AgHg2InSe4 (I-42m, tetragonal) by DFT (PBEsol) => elastic constant C44 21.33 GPa, Poisson's ratio (Hill average) 0.375, longitudinal speed of sound in a polycrystal 3.218 km/s, transverse speed of sound in a polycrystal 1.440 km/s, elastic Debye temperature 159.2 K
ScLiZnAl (F-43m, cubic) by HSE06 hybrid DFT => volume 16.3 Å³/atom